According to r²SCAN, Ba4In6O13 (space group Iba2, orthorhombic) has a band gap pressure coefficient of -11.2 meV/GPa, a computed slope of E_g versus the natural logarithm of volume of 1.28 eV, a computed derivative of the smallest direct gap with respect to ln V of 1.29 eV and a bulk modulus −V(∂P/∂V) of 114 GPa.
According to r2SCAN+rVV10, C10H10CoI (space group Cmcm) has a band gap pressure coefficient of -10.5 meV/GPa, a computed slope of E_g versus the natural logarithm of volume of 0.11 eV, a computed derivative of the smallest direct gap with respect to ln V of 0.11 eV and a bulk modulus −V(∂P/∂V) of 11.0 GPa.
At the r2SCAN+U level, RbAg2FeV2O8 (space group P-3, trigonal) shows a band gap pressure coefficient of -6.3 meV/GPa, a computed slope of E_g versus the natural logarithm of volume of 0.59 eV, a computed derivative of the smallest direct gap with respect to ln V of 0.67 eV, a d(log moment)/d(log volume) of 0.05 and a bulk modulus −V(∂P/∂V) of 92.8 GPa.
According to r2SCAN+rVV10, ordered AgIn0.5Ga0.5Te2 (space group I-42m, tetragonal) has a band gap pressure coefficient of 53.5 meV/GPa, a computed slope of E_g versus the natural logarithm of volume of -2.53 eV, a computed derivative of the smallest direct gap with respect to ln V of -2.53 eV and a bulk modulus −V(∂P/∂V) of 47.3 GPa.
According to r²SCAN, CaAl2P2 (space group P63/mmc, hexagonal) has a band gap pressure coefficient of -26.1 meV/GPa, a computed slope of E_g versus the natural logarithm of volume of 1.91 eV and a bulk modulus −V(∂P/∂V) of 73.1 GPa.
According to r²SCAN, NaMg3(HPO4)2(PO4) (space group C2/c, monoclinic) has a band gap pressure coefficient of 82.4 meV/GPa, a computed slope of E_g versus the natural logarithm of volume of -8.67 eV, a computed derivative of the smallest direct gap with respect to ln V of -8.72 eV and a bulk modulus −V(∂P/∂V) of 105 GPa.
As measured, CuInS2 (chalcopyrite, I-42d) has a bulk modulus of 71.1 GPa. At the r²SCAN level, CuInS2 (copper indium disulfide) (space group Pnma, orthorhombic) shows a band gap pressure coefficient of 65.5 meV/GPa, a computed slope of E_g versus the natural logarithm of volume of -5.04 eV, a computed derivative of the smallest direct gap with respect to ln V of -5.04 eV and a bulk modulus −V(∂P/∂V) of 76.9 GPa.
At the r2SCAN+U level, Sr2YCu2NiO7 (space group Ima2, orthorhombic) shows a band gap pressure coefficient of -4.2 meV/GPa, a computed slope of E_g versus the natural logarithm of volume of 0.54 eV, a d(log moment)/d(log volume) of 0.20 and a bulk modulus −V(∂P/∂V) of 128 GPa.
At the r2SCAN+rVV10 level, ScSiSe3 (space group R-3) shows a band gap pressure coefficient of -41.8 meV/GPa, a computed slope of E_g versus the natural logarithm of volume of 1.12 eV, a computed derivative of the smallest direct gap with respect to ln V of 0.89 eV and a bulk modulus −V(∂P/∂V) of 26.7 GPa.
According to r²SCAN, KCaAsO4 (space group Cmcm, orthorhombic) has a band gap pressure coefficient of 49.3 meV/GPa, a computed slope of E_g versus the natural logarithm of volume of -3.53 eV, a computed derivative of the smallest direct gap with respect to ln V of -3.22 eV and a bulk modulus −V(∂P/∂V) of 71.5 GPa.
At the r2SCAN+U level, MgMnTeO6 (space group P312, trigonal) shows a band gap pressure coefficient of 9.0 meV/GPa, a computed slope of E_g versus the natural logarithm of volume of -1.13 eV, a computed derivative of the smallest direct gap with respect to ln V of -1.73 eV, a d(log moment)/d(log volume) of 0.26 and a bulk modulus −V(∂P/∂V) of 126 GPa.
At the r²SCAN level, ZnSc2(SeO3)4 (space group Pc, monoclinic) shows a band gap pressure coefficient of -6.5 meV/GPa, a computed slope of E_g versus the natural logarithm of volume of 0.26 eV, a computed derivative of the smallest direct gap with respect to ln V of -0.03 eV and a bulk modulus −V(∂P/∂V) of 39.8 GPa.